At the DFT (PBEsol) level, cubic InTe (Fm-3m, No. 225) (remark: without LO-TO splitting) shows a highest Γ-point phonon frequency of 89 cm^-1.

According to MACE-MPA-0 (machine-learned potential), Y6Sb3TeSe2 (C2/m) has a transverse sound velocity v_t of the polycrystalline aggregate of 2.443 km/s and a θ_D from the mean sound velocity of 266.1 K.